DFT results

Task: estimate the r2SCAN+rVV10 result for NiAs-type titanium monoantimonide in P6<sub>3</sub>/mmc.
Answer: shear modulus G 48 GPa and Young modulus 123 GPa

Q: What does r2SCAN meta-GGA give for ordered Mg<sub>0.5</sub>Cd<sub>0.5</sub>Se in Pna2<sub>1</sub>?
A: The shear modulus G is 16 GPa and the Young modulus is 43 GPa.